Relaxed structures from a DFT study of F at the Σ17 (410)[001] symmetric tilt grain boundary in fcc Cu

They can include metastable forms and reference structures, such as a clean host or a free molecule. Learned potentials proposed many of the starting structures, and made any amorphous part.

A slab (Cu162F), relaxed in r2SCAN with the first 27 atoms held:
163
Lattice="5.3635 -7.3714 0 5.3635 7.3714 0 0 0 35.94" pbc="T T F"
Cu 3.577 -2.036 16.774
Cu 7.152 -2.036 16.774
Cu 5.364 5.335 16.774
Cu 1.789 -0.191 17.088
Cu 5.364 -0.191 17.088
Cu 8.94 -0.191 17.088
Cu 5.364 -5.777 17.466
Cu 3.577 1.594 17.466
Cu 7.152 1.594 17.466
Cu 3.577 -4.198 18.611
Cu 7.152 -4.198 18.611
Cu 1.789 -2.352 18.621
Cu 5.364 -2.352 18.621
Cu 8.94 -2.352 18.621
Cu 3.577 -0.542 18.62
Cu 7.152 -0.542 18.62
Cu 5.364 3.173 18.611
Cu 5.364 6.829 18.62
Cu 5.364 -5.769 19.77
Cu 3.577 1.602 19.77
Cu 7.152 1.602 19.77
Cu 1.789 -0.186 20.148
Cu 5.364 -0.186 20.148
Cu 8.94 -0.186 20.148
Cu 3.577 -2.028 20.471
Cu 7.152 -2.028 20.471
Cu 5.364 5.343 20.471
Cu 5.374 -6.65 6.473
Cu 3.586 0.721 6.474
Cu 7.162 0.72 6.473
Cu 1.798 2.409 6.862
Cu 5.374 2.408 6.862
Cu 8.95 2.408 6.861
Cu 5.373 -3.243 7.255
Cu 3.586 4.128 7.256
Cu 7.161 4.128 7.256
Cu 3.586 -1.518 7.618
Cu 7.162 -1.518 7.618
Cu 5.374 5.854 7.618
Cu 1.798 0.189 8.033
Cu 5.374 0.188 8.032
Cu 8.949 0.188 8.032
Cu 5.374 -5.395 8.53
Cu 3.586 1.977 8.531
Cu 7.161 1.976 8.53
Cu 3.586 -3.641 8.947
Cu 7.162 -3.641 8.948
Cu 5.374 3.73 8.947
Cu 1.799 -1.916 9.367
Cu 5.375 -1.917 9.367
Cu 8.951 -1.917 9.367
Cu 3.586 -0.196 9.805
Cu 7.162 -0.196 9.806
Cu 5.374 7.176 9.806
Cu 1.798 1.533 10.245
Cu 5.374 1.534 10.245
Cu 8.949 1.533 10.245
Cu 5.374 -4.102 10.678
Cu 3.587 3.27 10.679
Cu 7.162 3.27 10.678
Cu 3.586 -2.37 11.11
Cu 7.161 -2.369 11.11
Cu 5.374 5.002 11.11
Cu 1.796 -0.636 11.543
Cu 5.372 -0.636 11.543
Cu 8.947 -0.636 11.543
Cu 5.371 -6.271 11.99
Cu 3.583 1.101 11.989
Cu 7.158 1.101 11.99
Cu 3.582 -4.54 12.421
Cu 7.158 -4.539 12.42
Cu 5.371 2.832 12.421
Cu 5.369 -2.812 12.841
Cu 3.581 4.559 12.842
Cu 7.157 4.559 12.842
Cu 3.58 -1.081 13.274
Cu 7.156 -1.081 13.274
Cu 5.368 6.29 13.274
Cu 1.792 0.663 13.715
Cu 5.367 0.662 13.715
Cu 8.943 0.662 13.715
Cu 5.367 -4.96 14.171
Cu 3.579 2.411 14.171
Cu 7.155 2.411 14.171
Cu 3.579 -3.24 14.59
Cu 7.154 -3.241 14.59
Cu 5.366 4.131 14.591
Cu 1.791 -1.538 15.007
Cu 5.367 -1.538 15.007
Cu 8.942 -1.538 15.007
Cu 5.366 -7.165 15.416
Cu 3.578 0.206 15.417
Cu 7.154 0.207 15.416
Cu 1.79 2.017 15.878
Cu 5.366 2.017 15.878
Cu 8.941 2.017 15.878
Cu 5.365 -3.649 16.419
Cu 3.577 3.722 16.419
Cu 7.153 3.723 16.418
Cu 5.365 -3.642 20.821
Cu 3.576 3.73 20.822
Cu 7.152 3.73 20.82
Cu 1.789 2.026 21.353
Cu 5.365 2.028 21.352
Cu 8.94 2.028 21.352
Cu 5.364 -7.157 21.82
Cu 3.577 0.214 21.819
Cu 7.152 0.213 21.821
Cu 1.789 -1.532 22.238
Cu 5.366 -1.532 22.237
Cu 8.939 -1.531 22.237
Cu 3.578 -3.232 22.647
Cu 7.152 -3.232 22.647
Cu 5.363 4.14 22.647
Cu 5.366 -4.949 23.062
Cu 3.577 2.422 23.062
Cu 7.153 2.425 23.066
Cu 1.791 0.674 23.512
Cu 5.369 0.677 23.509
Cu 8.939 0.678 23.508
Cu 3.583 -1.072 23.965
Cu 7.156 -1.077 23.975
Cu 5.365 6.3 23.965
Cu 5.374 -2.805 24.407
Cu 3.576 4.566 24.408
Cu 7.156 4.568 24.405
Cu 3.59 -4.52 24.814
Cu 7.158 -4.526 24.812
Cu 5.362 2.85 24.814
Cu 5.37 -6.25 25.239
Cu 3.582 1.121 25.239
Cu 7.157 1.121 25.245
Cu 1.795 -0.617 25.688
Cu 5.376 -0.617 25.682
Cu 8.939 -0.617 25.681
Cu 3.585 -2.36 26.133
Cu 5.368 5.012 26.133
Cu 7.158 -2.376 26.169
Cu 5.387 -4.078 26.593
Cu 3.565 3.293 26.593
Cu 7.158 3.292 26.565
Cu 1.793 1.586 26.989
Cu 5.374 1.581 26.97
Cu 8.94 1.581 26.97
Cu 3.583 -0.174 27.389
Cu 7.157 -0.188 27.419
Cu 5.368 7.197 27.388
Cu 1.793 -1.966 27.893
Cu 5.366 -1.944 27.869
Cu 8.948 -1.946 27.869
Cu 3.581 -3.669 28.306
Cu 5.371 3.701 28.307
Cu 7.156 -3.733 28.425
Cu 5.332 -5.434 28.681
Cu 3.618 1.939 28.682
Cu 7.158 1.978 28.677
Cu 1.794 0.257 29.059
Cu 5.387 0.26 29.061
Cu 8.928 0.259 29.06
Cu 3.582 -1.421 29.442
Cu 5.368 5.95 29.442
Cu 7.161 -1.408 29.528
F 7.144 -3.131 30.335

A slab (Cu161F), relaxed in r2SCAN with the first 27 atoms held:
162
Lattice="5.3635 -7.3714 0 5.3635 7.3714 0 0 0 35.94" pbc="T T F"
Cu 3.577 -2.036 16.774
Cu 7.152 -2.036 16.774
Cu 5.364 5.335 16.774
Cu 1.789 -0.191 17.088
Cu 5.364 -0.191 17.088
Cu 8.94 -0.191 17.088
Cu 5.364 -5.777 17.466
Cu 3.577 1.594 17.466
Cu 7.152 1.594 17.466
Cu 3.577 -4.198 18.611
Cu 7.152 -4.198 18.611
Cu 1.789 -2.352 18.621
Cu 5.364 -2.352 18.621
Cu 8.94 -2.352 18.621
Cu 3.577 -0.542 18.62
Cu 7.152 -0.542 18.62
Cu 5.364 3.173 18.611
Cu 5.364 6.829 18.62
Cu 5.364 -5.769 19.77
Cu 3.577 1.602 19.77
Cu 7.152 1.602 19.77
Cu 1.789 -0.186 20.148
Cu 5.364 -0.186 20.148
Cu 8.94 -0.186 20.148
Cu 3.577 -2.028 20.471
Cu 7.152 -2.028 20.471
Cu 5.364 5.343 20.471
F 6.327 -2.095 5.955
Cu 5.379 -6.654 6.492
Cu 3.58 0.712 6.502
Cu 1.814 2.374 6.872
Cu 5.379 2.405 6.888
Cu 8.925 2.392 6.882
Cu 5.322 -3.264 7.153
Cu 3.624 4.103 7.272
Cu 7.158 4.126 7.281
Cu 7.21 -1.47 7.582
Cu 5.366 5.865 7.638
Cu 3.555 -1.492 7.662
Cu 1.784 0.19 8.06
Cu 5.378 0.226 8.081
Cu 8.942 0.215 8.056
Cu 5.366 -5.369 8.519
Cu 7.159 1.933 8.493
Cu 3.587 1.976 8.54
Cu 3.597 -3.642 8.93
Cu 7.153 -3.644 8.942
Cu 5.389 3.725 8.959
Cu 5.38 -1.928 9.347
Cu 1.792 -1.917 9.389
Cu 8.935 -1.917 9.352
Cu 3.586 -0.194 9.823
Cu 7.162 -0.212 9.77
Cu 5.372 7.186 9.82
Cu 1.794 1.538 10.249
Cu 5.382 1.539 10.259
Cu 8.943 1.536 10.25
Cu 5.371 -4.1 10.676
Cu 3.589 3.27 10.679
Cu 7.171 3.267 10.674
Cu 3.589 -2.372 11.107
Cu 7.161 -2.372 11.109
Cu 5.365 5.005 11.108
Cu 5.378 -0.64 11.54
Cu 8.944 -0.638 11.543
Cu 1.797 -0.633 11.554
Cu 5.367 -6.266 11.992
Cu 3.585 1.104 11.991
Cu 7.161 1.092 11.977
Cu 3.581 -4.537 12.423
Cu 7.158 -4.539 12.42
Cu 5.377 2.835 12.423
Cu 5.37 -2.813 12.841
Cu 3.58 4.558 12.841
Cu 7.155 4.56 12.841
Cu 3.584 -1.081 13.271
Cu 7.156 -1.082 13.275
Cu 5.366 6.292 13.274
Cu 1.791 0.664 13.719
Cu 5.369 0.663 13.716
Cu 8.942 0.663 13.717
Cu 5.367 -4.96 14.173
Cu 3.581 2.411 14.171
Cu 7.156 2.407 14.166
Cu 3.578 -3.24 14.59
Cu 7.153 -3.243 14.592
Cu 5.366 4.133 14.591
Cu 1.792 -1.538 15.007
Cu 5.366 -1.539 15.006
Cu 8.941 -1.539 15.006
Cu 5.365 -7.165 15.418
Cu 3.578 0.206 15.417
Cu 7.153 0.205 15.417
Cu 1.791 2.017 15.88
Cu 5.366 2.018 15.878
Cu 8.941 2.019 15.881
Cu 5.364 -3.648 16.42
Cu 3.577 3.723 16.419
Cu 7.153 3.722 16.413
Cu 5.363 -3.642 20.82
Cu 3.576 3.729 20.819
Cu 7.152 3.729 20.821
Cu 1.788 2.024 21.355
Cu 5.365 2.025 21.355
Cu 8.94 2.025 21.355
Cu 5.363 -7.159 21.82
Cu 3.576 0.213 21.819
Cu 7.152 0.212 21.818
Cu 1.788 -1.532 22.237
Cu 5.363 -1.533 22.235
Cu 8.939 -1.533 22.236
Cu 3.575 -3.234 22.649
Cu 7.151 -3.235 22.647
Cu 5.363 4.137 22.648
Cu 5.363 -4.951 23.063
Cu 3.576 2.42 23.062
Cu 7.152 2.42 23.064
Cu 1.789 0.673 23.514
Cu 5.365 0.673 23.514
Cu 8.94 0.673 23.514
Cu 3.578 -1.073 23.967
Cu 7.153 -1.074 23.967
Cu 5.365 6.298 23.967
Cu 5.367 -2.805 24.403
Cu 3.578 4.566 24.404
Cu 7.154 4.566 24.403
Cu 3.58 -4.527 24.816
Cu 7.155 -4.527 24.815
Cu 5.367 2.845 24.816
Cu 5.367 -6.254 25.242
Cu 3.579 1.117 25.242
Cu 7.155 1.117 25.244
Cu 1.792 -0.626 25.691
Cu 5.368 -0.626 25.692
Cu 8.943 -0.626 25.691
Cu 3.58 -2.362 26.14
Cu 7.155 -2.362 26.141
Cu 5.368 5.009 26.14
Cu 5.368 -4.081 26.573
Cu 3.58 3.291 26.573
Cu 7.155 3.29 26.573
Cu 1.791 1.573 26.98
Cu 5.367 1.572 26.981
Cu 8.942 1.572 26.98
Cu 3.579 -0.179 27.397
Cu 7.154 -0.179 27.398
Cu 5.366 7.193 27.396
Cu 1.791 -1.972 27.902
Cu 5.367 -1.972 27.903
Cu 8.941 -1.972 27.903
Cu 3.579 -3.681 28.323
Cu 7.155 -3.681 28.323
Cu 5.367 3.691 28.322
Cu 5.366 -5.406 28.679
Cu 3.578 1.966 28.678
Cu 7.154 1.966 28.679
Cu 1.791 0.252 29.067
Cu 5.367 0.253 29.068
Cu 8.942 0.253 29.068
Cu 3.579 -1.434 29.455
Cu 7.154 -1.433 29.456
Cu 5.366 5.938 29.454

A slab (Cu161F), relaxed in r2SCAN with the first 27 atoms held:
162
Lattice="5.3635 -7.3714 0 5.3635 7.3714 0 0 0 35.94" pbc="T T F"
Cu 3.577 -2.036 16.774
Cu 7.152 -2.036 16.774
Cu 5.364 5.335 16.774
Cu 1.789 -0.191 17.088
Cu 5.364 -0.191 17.088
Cu 8.94 -0.191 17.088
Cu 5.364 -5.777 17.466
Cu 3.577 1.594 17.466
Cu 7.152 1.594 17.466
Cu 3.577 -4.198 18.611
Cu 7.152 -4.198 18.611
Cu 1.789 -2.352 18.621
Cu 5.364 -2.352 18.621
Cu 8.94 -2.352 18.621
Cu 3.577 -0.542 18.62
Cu 7.152 -0.542 18.62
Cu 5.364 3.173 18.611
Cu 5.364 6.829 18.62
Cu 5.364 -5.769 19.77
Cu 3.577 1.602 19.77
Cu 7.152 1.602 19.77
Cu 1.789 -0.186 20.148
Cu 5.364 -0.186 20.148
Cu 8.94 -0.186 20.148
Cu 3.577 -2.028 20.471
Cu 7.152 -2.028 20.471
Cu 5.364 5.343 20.471
F 6.368 -2.188 5.905
Cu 5.364 -6.656 6.476
Cu 3.604 0.714 6.488
Cu 7.146 0.757 6.461
Cu 1.817 2.367 6.865
Cu 5.377 2.409 6.868
Cu 8.929 2.389 6.859
Cu 5.317 -3.271 7.145
Cu 3.628 4.098 7.273
Cu 7.16 4.129 7.261
Cu 3.559 -1.499 7.649
Cu 7.205 -1.493 7.564
Cu 5.372 5.854 7.629
Cu 1.787 0.189 8.041
Cu 8.948 0.197 8.043
Cu 5.371 0.215 8.076
Cu 5.371 -5.374 8.519
Cu 3.581 1.976 8.543
Cu 7.16 1.974 8.539
Cu 3.608 -3.639 8.929
Cu 7.152 -3.646 8.941
Cu 5.382 3.73 8.964
Cu 5.381 -1.931 9.345
Cu 1.796 -1.92 9.377
Cu 8.935 -1.921 9.355
Cu 3.586 -0.198 9.815
Cu 7.161 -0.217 9.781
Cu 5.371 7.181 9.807
Cu 1.794 1.532 10.251
Cu 5.375 1.539 10.262
Cu 8.95 1.533 10.25
Cu 5.374 -4.103 10.68
Cu 3.585 3.269 10.684
Cu 7.173 3.27 10.675
Cu 3.589 -2.372 11.109
Cu 7.159 -2.374 11.109
Cu 5.367 5.006 11.112
Cu 1.796 -0.639 11.547
Cu 5.375 -0.641 11.539
Cu 8.946 -0.639 11.543
Cu 5.369 -6.271 11.991
Cu 3.583 1.1 11.991
Cu 7.161 1.094 11.979
Cu 3.583 -4.539 12.424
Cu 7.157 -4.54 12.422
Cu 5.376 2.835 12.425
Cu 5.369 -2.812 12.841
Cu 3.579 4.559 12.842
Cu 7.157 4.557 12.841
Cu 3.582 -1.081 13.273
Cu 7.156 -1.081 13.272
Cu 5.368 6.291 13.275
Cu 1.791 0.662 13.716
Cu 5.369 0.662 13.714
Cu 8.942 0.662 13.715
Cu 5.368 -4.961 14.173
Cu 3.58 2.411 14.171
Cu 7.156 2.408 14.167
Cu 3.579 -3.241 14.59
Cu 7.153 -3.242 14.592
Cu 5.365 4.132 14.592
Cu 1.792 -1.539 15.007
Cu 5.367 -1.538 15.006
Cu 8.94 -1.539 15.006
Cu 5.365 -7.165 15.418
Cu 3.578 0.206 15.417
Cu 7.154 0.206 15.416
Cu 1.79 2.017 15.879
Cu 5.366 2.017 15.876
Cu 8.941 2.018 15.879
Cu 5.364 -3.649 16.419
Cu 3.578 3.722 16.419
Cu 7.152 3.722 16.414
Cu 5.364 -3.642 20.82
Cu 3.577 3.729 20.82
Cu 7.152 3.73 20.821
Cu 1.79 2.023 21.355
Cu 5.366 2.027 21.354
Cu 8.94 2.027 21.354
Cu 5.363 -7.157 21.821
Cu 3.578 0.213 21.82
Cu 7.153 0.214 21.821
Cu 1.789 -1.53 22.235
Cu 5.366 -1.532 22.234
Cu 8.94 -1.531 22.235
Cu 3.578 -3.232 22.649
Cu 7.153 -3.235 22.644
Cu 5.363 4.14 22.648
Cu 5.365 -4.95 23.062
Cu 3.579 2.421 23.063
Cu 7.154 2.425 23.065
Cu 1.791 0.674 23.516
Cu 5.371 0.675 23.514
Cu 8.939 0.676 23.514
Cu 3.585 -1.07 23.968
Cu 7.156 -1.074 23.97
Cu 5.364 6.303 23.968
Cu 5.375 -2.802 24.401
Cu 3.577 4.569 24.404
Cu 7.157 4.573 24.398
Cu 3.583 -4.522 24.818
Cu 7.159 -4.522 24.812
Cu 5.37 2.848 24.818
Cu 5.365 -6.251 25.243
Cu 3.588 1.119 25.243
Cu 7.158 1.117 25.247
Cu 1.795 -0.624 25.69
Cu 5.382 -0.621 25.694
Cu 8.934 -0.621 25.695
Cu 3.59 -2.355 26.134
Cu 5.365 5.017 26.134
Cu 7.159 -2.351 26.156
Cu 5.368 -4.074 26.57
Cu 3.587 3.297 26.57
Cu 7.158 3.302 26.563
Cu 1.795 1.561 26.965
Cu 5.381 1.575 26.98
Cu 8.935 1.575 26.979
Cu 3.591 -0.179 27.393
Cu 5.361 7.192 27.392
Cu 7.158 -0.212 27.458
Cu 1.794 -1.971 27.886
Cu 5.407 -1.953 27.912
Cu 8.909 -1.953 27.914
Cu 3.596 -3.665 28.312
Cu 7.158 -3.697 28.27
Cu 5.357 3.707 28.313
Cu 5.375 -5.397 28.668
Cu 3.576 1.975 28.67
Cu 7.159 1.978 28.66
Cu 5.36 0.272 29.047
Cu 8.957 0.273 29.047
Cu 1.794 0.26 29.058
Cu 3.57 -1.429 29.435
Cu 5.382 5.942 29.434

A slab (Cu162), relaxed in r2SCAN with the first 27 atoms held:
162
Lattice="5.3635 -7.3714 0 5.3635 7.3714 0 0 0 35.94" pbc="T T F"
Cu 3.577 -2.036 16.774
Cu 7.152 -2.036 16.774
Cu 5.364 5.335 16.774
Cu 1.789 -0.191 17.088
Cu 5.364 -0.191 17.088
Cu 8.94 -0.191 17.088
Cu 5.364 -5.777 17.466
Cu 3.577 1.594 17.466
Cu 7.152 1.594 17.466
Cu 3.577 -4.198 18.611
Cu 7.152 -4.198 18.611
Cu 1.789 -2.352 18.621
Cu 5.364 -2.352 18.621
Cu 8.94 -2.352 18.621
Cu 3.577 -0.542 18.62
Cu 7.152 -0.542 18.62
Cu 5.364 3.173 18.611
Cu 5.364 6.829 18.62
Cu 5.364 -5.769 19.77
Cu 3.577 1.602 19.77
Cu 7.152 1.602 19.77
Cu 1.789 -0.186 20.148
Cu 5.364 -0.186 20.148
Cu 8.94 -0.186 20.148
Cu 3.577 -2.028 20.471
Cu 7.152 -2.028 20.471
Cu 5.364 5.343 20.471
Cu 7.161 -2.818 5.72
Cu 5.366 -6.648 6.469
Cu 3.586 0.723 6.469
Cu 7.159 0.676 6.459
Cu 1.795 2.407 6.813
Cu 5.387 2.397 6.854
Cu 8.93 2.399 6.853
Cu 5.337 -3.234 7.225
Cu 3.617 4.137 7.227
Cu 7.158 4.13 7.255
Cu 3.571 -1.507 7.623
Cu 5.382 5.865 7.623
Cu 7.158 -1.484 7.651
Cu 1.794 0.21 8.033
Cu 5.361 0.196 8.043
Cu 8.956 0.196 8.043
Cu 5.371 -5.389 8.527
Cu 3.582 1.982 8.527
Cu 7.158 1.967 8.522
Cu 3.584 -3.641 8.94
Cu 5.37 3.73 8.94
Cu 7.158 -3.646 8.957
Cu 1.796 -1.912 9.368
Cu 5.363 -1.919 9.377
Cu 8.955 -1.919 9.377
Cu 3.581 -0.193 9.81
Cu 7.159 -0.198 9.811
Cu 5.373 7.178 9.81
Cu 1.795 1.538 10.239
Cu 5.373 1.535 10.248
Cu 8.944 1.534 10.248
Cu 5.365 -4.1 10.674
Cu 3.589 3.271 10.674
Cu 7.159 3.27 10.672
Cu 3.577 -2.369 11.115
Cu 7.158 -2.365 11.108
Cu 5.377 5.002 11.115
Cu 1.794 -0.632 11.544
Cu 5.366 -0.633 11.551
Cu 8.949 -0.633 11.551
Cu 5.37 -6.266 11.988
Cu 3.579 1.106 11.988
Cu 7.156 1.1 11.991
Cu 3.579 -4.539 12.421
Cu 7.156 -4.537 12.416
Cu 5.369 2.832 12.42
Cu 5.367 -2.812 12.837
Cu 3.579 4.559 12.837
Cu 7.155 4.559 12.845
Cu 3.576 -1.077 13.276
Cu 7.154 -1.08 13.273
Cu 5.369 6.294 13.276
Cu 1.79 0.665 13.718
Cu 5.363 0.665 13.719
Cu 8.944 0.665 13.718
Cu 5.367 -4.958 14.171
Cu 3.577 2.413 14.171
Cu 7.154 2.413 14.169
Cu 3.579 -3.238 14.588
Cu 7.153 -3.239 14.59
Cu 5.362 4.133 14.588
Cu 1.789 -1.538 15.01
Cu 5.366 -1.537 15.005
Cu 8.94 -1.538 15.004
Cu 5.365 -7.163 15.418
Cu 3.577 0.208 15.419
Cu 7.153 0.209 15.414
Cu 1.789 2.019 15.879
Cu 5.365 2.02 15.879
Cu 8.94 2.02 15.879
Cu 5.364 -3.648 16.419
Cu 3.577 3.723 16.42
Cu 7.152 3.723 16.416
Cu 5.364 -3.642 20.821
Cu 3.577 3.729 20.822
Cu 7.152 3.73 20.822
Cu 1.79 2.023 21.356
Cu 5.366 2.026 21.355
Cu 8.94 2.026 21.354
Cu 5.363 -7.158 21.82
Cu 3.578 0.213 21.82
Cu 7.153 0.214 21.821
Cu 1.789 -1.53 22.235
Cu 5.366 -1.532 22.234
Cu 8.939 -1.531 22.235
Cu 3.578 -3.232 22.65
Cu 7.153 -3.234 22.644
Cu 5.363 4.14 22.649
Cu 5.365 -4.951 23.063
Cu 3.579 2.421 23.064
Cu 7.153 2.424 23.066
Cu 1.79 0.674 23.517
Cu 5.37 0.675 23.514
Cu 8.939 0.676 23.514
Cu 3.584 -1.07 23.968
Cu 7.156 -1.074 23.971
Cu 5.363 6.303 23.968
Cu 5.374 -2.802 24.402
Cu 3.576 4.569 24.404
Cu 7.157 4.572 24.398
Cu 3.583 -4.522 24.818
Cu 7.158 -4.523 24.813
Cu 5.37 2.848 24.818
Cu 5.364 -6.252 25.244
Cu 3.588 1.119 25.244
Cu 7.158 1.117 25.248
Cu 1.795 -0.624 25.691
Cu 5.381 -0.621 25.695
Cu 8.934 -0.621 25.696
Cu 3.589 -2.355 26.134
Cu 5.365 5.016 26.134
Cu 7.159 -2.351 26.157
Cu 5.367 -4.074 26.571
Cu 3.586 3.297 26.57
Cu 7.158 3.302 26.563
Cu 1.794 1.561 26.966
Cu 5.38 1.575 26.981
Cu 8.935 1.575 26.98
Cu 3.59 -0.18 27.394
Cu 5.361 7.191 27.393
Cu 7.157 -0.213 27.459
Cu 1.794 -1.971 27.887
Cu 5.406 -1.953 27.913
Cu 8.909 -1.953 27.914
Cu 3.595 -3.665 28.314
Cu 7.158 -3.697 28.27
Cu 5.357 3.706 28.314
Cu 5.375 -5.397 28.669
Cu 3.576 1.975 28.671
Cu 7.158 1.978 28.661
Cu 5.359 0.272 29.048
Cu 8.957 0.273 29.047
Cu 1.794 0.26 29.059
Cu 3.569 -1.43 29.436
Cu 5.382 5.941 29.436
